Computed values

| compound | space group | case | method | result | experimental value |
|---|---|---|---|---|---|
| AlN | No. 136 | - | DFT (LDA) | crystal density 3.20 g/cm³; E_hull (compound itself excluded from the hull) 40 meV atom⁻¹ | AlN (wurtzite, P63mc): density = 3.25 g/cm³ (300 K) |
| Na3Ca2Th3F18 | Im-3m | - | r2SCAN+rVV10 | E_f -4.02 eV/atom | - |
| Mn₃SnGe₂ | No. 191 | - | DFT-r2SCAN | magnetic moment 0.00 μ_B/atom | - |
| KSc3SnS6 | P21/m | - | r2SCAN+rVV10 | rigidity modulus 36 GPa; Young's modulus E 89 GPa | - |
| Zr₃Pd₄Ge₂Si₂ | No. 71 | - | DFT-r2SCAN | cell volume per atom 16.5 Å³ per atom | - |
| ScVC₂ | No. 166 | - | DFT-r2SCAN | E_f -0.57 eV/atom | - |
| LaYAl₂O₆ (211) surface | No. 31 | - | DFT-r2SCAN | surface energy γ 1.53 J/m^2 | - |
| ε-NiIn (30-31) surface | No. 191 | spin-restricted | DFT-r2SCAN | work function 4.31 eV | - |
| antifluorite K₂O | - | - | r2SCAN+rVV10 | magnetic moment 0.00 μ_B/atom | - |
| Sc₃Ge₂N₄ | No. 164 | - | DFT-r2SCAN | E_f -1.22 eV/atom | - |
| NaMgZnBeScSe₅ | No. 6 | - | DFT-r2SCAN | cell volume per atom 21.4 Å³ per atom | - |
| Sr2CuRuO6 | P4/mbm | - | DFT-r2SCAN | cell volume per atom 11.8 Å³ per atom | - |